First-principles data

[HSE06+D3] CCl3F3Si (space group C2/m, monoclinic), +0.8% axial strain in the [100] direction: computed band gap = 7.87 eV
[HSE06] intermetallic MgGa6Al (space group P4/mmm, tetragonal), under 7.5 GPa pressure: volume = 16.2 Å³ per atom